Simulation summary

Calculations on hydrogen replacing one host atom in the outermost plane of the palladium (100) surface (H at the side of the vacancy, vacancy formation included) with rev-vdW-DF2 yield a height of the hydrogen atom over the uppermost atoms of the pristine surface of 0.11 Å, a distance of H from the ideal lattice position of 2.16 Å, a nearest-neighbor H–Pd distance of 1.80 Å, a Bader net atomic charge Q(H) of -0.07 e and a maximum host-atom displacement of 0.07 Å.